Computed values

1. Li$_2$MgZnAs$_2$ (P$\bar{4}$m2, tetragonal): BEEF-vdW electron effective mass 0.09 m0